Computed values

[r²SCAN+SOC] rhombohedral CaPd4In2Sn (R-3m), neutral In on the Pd site (In_Pd) (14-fold site), relative to the pure elements, supercell of 32 atoms (remark: doubtful: it includes the strain energy of another functional's geometry): E_form = 1.84 eV
[SevenNet-l3i5 (machine-learned potential)] trigonal Sr2Zn6In (P-3m1): mean atomic volume = 22.0 A^3/atom
[mBEEF] orthorhombic Ga3PAs2 (C2221), neutral As on the P site (As_P), relative to the pure elements, supercell of 24 atoms (remark: doubtful: it includes the strain energy of another functional's geometry): E_form = 0.11 eV
[r²SCAN+D3(BJ)] BiSb3S2Se2Te2 (Cm): E_mix (ref. Sb2SSeTe and Bi2SSeTe, both C2/m) = -2.112 meV/atom